Computed values

When ordered EuCuSi0.5Ge0.5 in P-6m2 is calculated with DFT (r2SCAN), the bulk modulus K is 68 GPa.